{"formula": "Zn3Al2O6", "sg": "R3m", "xc": "DFT (PBE)", "remark": "doubtful: it includes the strain energy of another functional's geometry", "formation energy from the elements [eV/atom]": -2.14}
{"formula": "trigonal MoReS₃Te", "sg": "#156", "xc": "PET-OMat-S (machine-learned potential)", "remark": "doubtful: it includes the strain energy of another functional's geometry", "formation energy from the elements [eV/atom]": -0.37}